Simulation summary

4H-SiC [P63mc], started as P63mc by non-SCC DFTB (tight binding) -> total energy with respect to the R3m structure 3.43 meV atom⁻¹